{"formula": "GaBAs₂", "sg": "R3m", "case": "-0.75% equibiaxial strain in (0001)", "xc": "GGA-PBEsol", "bulk modulus [GPa]": 97}
{"formula": "wurtzite AlN", "xc": "GGA-PBEsol", "bulk modulus [GPa]": 202, "measured": "bulk modulus 201 GPa"}
{"formula": "lonsdaleite Ge", "xc": "GGA-PBEsol", "bulk modulus [GPa]": 65, "measured": "Ge (Fd-3m): bulk modulus 77.2 GPa"}
{"formula": "ordered CdSe₀.₅Te₀.₅", "sg": "P4̄m2", "xc": "GGA-PBEsol", "bulk modulus [GPa]": 46}